{"compound": "amorphous In-Ga oxide (In:Ga = 1:1)", "system": "O atom (bonded to 1 In and 2 Ga; 2.52 Å from the defect) at an O vacancy (charge +2; the missing O was bonded to 1 In and 2 Ga; nearest metals Ga at 2.2 Å, Ga at 2.3 Å, In at 2.5 Å, Ga at 2.8 Å and Ga at 3.6 Å)", "method": "LAK on r2SCAN geometries", "remark": "such values missed their lab check; a learned potential made the glass", "C_Q (e²qQ/h) of ¹⁷O [MHz]": 6.24}
{"compound": "amorphous indium zinc oxide with an atomic In:Zn ratio of 1:3", "system": "O atom (bonded to 2 In and 2 Zn at 2.01 to 2.28 Å), sample 5, generated by quenching, no defect introduced", "method": "LAK on r2SCAN geometries", "remark": "such values missed their lab check; a learned potential made the glass", "C_Q (e²qQ/h) of ¹⁷O [MHz]": -1.53}
{"compound": "amorphous In-Ga-Zn-O (In:Ga:Zn = 2:1:3)", "system": "O atom (bonded to 1 In and 3 Zn; 3.95 Å from the defect) at an O vacancy holding two H (charge 0; as two H on metals; the missing O was bonded to 3 In and 1 Zn; nearest metals In at 2.0 Å, Zn at 2.3 Å, In at 2.5 Å, In at 2.5 Å and Zn at 2.6 Å)", "method": "LAK on r2SCAN geometries", "remark": "such values missed their lab check; a learned potential made the glass", "C_Q (e²qQ/h) of ¹⁷O [MHz]": -2.71}
{"compound": "amorphous gallium zinc oxide with an atomic Ga:Zn ratio of 1:1", "system": "O atom (bonded to 1 Ga and 3 Zn; 3.61 Å from the defect) at interstitial H (charge +1; as a hydroxyl; nearest metals Zn at 2.3 Å, Zn at 2.4 Å, Zn at 2.4 Å, Zn at 2.6 Å and Ga at 3.6 Å)", "method": "r²SCAN", "remark": "such values missed their lab check; a learned potential made the glass", "C_Q (e²qQ/h) of ¹⁷O [MHz]": 3.33, "EFG asymmetry parameter η": 0.68}
{"compound": "amorphous In-Ga-Zn-O (In:Ga:Zn = 1:4:1)", "system": "O atom (bonded to 1 In and 2 Ga; 2.53 Å from the defect) at an O vacancy holding one H (charge +1; as H on metal; the missing O was bonded to 3 Ga; nearest metals Ga at 1.7 Å, Ga at 1.9 Å, Ga at 2.4 Å, Ga at 3.6 Å and Ga at 3.8 Å)", "method": "HSE06 on r2SCAN geometries", "remark": "such values missed their lab check; a learned potential made the glass", "C_Q (e²qQ/h) of ¹⁷O [MHz]": 5.62}
{"compound": "amorphous In-Ga oxide (In:Ga = 1:5)", "system": "O atom (bonded to 3 Ga at 1.84 to 2.08 Å) (the lower in coupling of 2 such), defect-free, quenched sample 8", "method": "r2SCAN with semicore states", "remark": "such values missed their lab check; a learned potential made the glass", "C_Q (e²qQ/h) of ¹⁷O [MHz]": 4.66}
{"compound": "amorphous In-Ga-Zn-O (In:Ga:Zn = 2:3:1)", "system": "O atom (bonded to 1 In, 2 Ga and 1 Zn; 3.61 Å from the defect) at interstitial H (charge -1; as a hydroxyl; nearest metals In at 2.3 Å, Ga at 2.5 Å, Ga at 2.6 Å, Ga at 2.7 Å and Zn at 3.0 Å)", "method": "HSE06 on r2SCAN geometries", "remark": "such values missed their lab check; a learned potential made the glass; metals trap two of the electrons, and in HSE06 such forms are almost never as stable as charge +1; includes a lasting rearrangement of the glass", "C_Q (e²qQ/h) of ¹⁷O [MHz]": -2.64}
{"compound": "amorphous indium gallium oxide with an atomic In:Ga ratio of 1:2", "system": "O atom (bonded to 1 In and 2 Ga at 1.82 to 2.33 Å), sample 8, generated by quenching, no defect introduced", "method": "LAK on r2SCAN geometries", "remark": "such values missed their lab check; a learned potential made the glass", "C_Q (e²qQ/h) of ¹⁷O [MHz]": 5.73}
{"compound": "amorphous In-Ga-Zn-O (In:Ga:Zn = 3:2:1)", "system": "O atom (bonded to 1 In, 2 Ga and 1 Zn at 1.85 to 2.32 Å), sample 7, generated by quenching, no defect introduced", "method": "r2SCAN with semicore states", "remark": "such values missed their lab check; a learned potential made the glass", "C_Q (e²qQ/h) of ¹⁷O [MHz]": 3.23}
{"compound": "amorphous In-Ga-Zn oxide (In:Ga:Zn = 5:1:6)", "system": "O atom (bonded to 4 In; 2.81 Å from the defect) at an O vacancy with one H 3.7 Å away (charge -1; as H on metal; the missing O was bonded to 2 In and 2 Zn; the metals nearest to the vacant site are Zn at 1.8 Å, In at 2.0 Å, Zn at 2.3 Å, In at 2.7 Å and In at 3.4 Å)", "method": "LAK on r2SCAN geometries", "remark": "such values missed their lab check; a learned potential made the glass; it may ionize in a larger cell; metals trap two of the electrons, and in HSE06 such forms are almost never as stable as charge +1", "C_Q (e²qQ/h) of ¹⁷O [MHz]": 4.25}
{"compound": "amorphous indium zinc oxide with an atomic In:Zn ratio of 5:1", "system": "O atom (bonded to 3 In and 1 Zn; 3.72 Å from the defect) at an O vacancy with one H 2.1 Å away (charge -1; as H on metal; the missing O was bonded to 3 In; the metals nearest to the vacant site are In at 1.7 Å, In at 1.8 Å, In at 2.2 Å, In at 3.6 Å and In at 3.9 Å)", "method": "HSE06 on r2SCAN geometries", "remark": "such values missed their lab check; a learned potential made the glass; the structure isn't a minimum in HSE06; metals trap two of the electrons, and in HSE06 such forms are almost never as stable as charge +1; the sign means little, as η is near 1", "C_Q (e²qQ/h) of ¹⁷O [MHz]": 1.96}
{"compound": "amorphous In-Ga-Zn-O (In:Ga:Zn = 1:3:6)", "system": "O atom (bonded to 1 In and 3 Zn at 1.92 to 2.13 Å), sample 5, generated by quenching, no defect introduced", "method": "LAK on r2SCAN geometries", "remark": "such values missed their lab check; a learned potential made the glass", "C_Q (e²qQ/h) of ¹⁷O [MHz]": -1.72}